With hybrid DFT (HSE06), we obtain for Hf on Ga's site in zinc-blende GaAs (space group F-43m) (charge 0, spin 1/2, about D2 symmetry, nucleus: As with 4 Ga at 2.45 to 2.46 Å, 6.2 Å from the atom with the most spin, mean of 4 alike) a ⁷⁵As NQCC of -3.70 MHz, a nuclear quadrupole coupling asymmetry η of 0.12 and a Voronoi atomic spin population ρ of 0.002 electrons.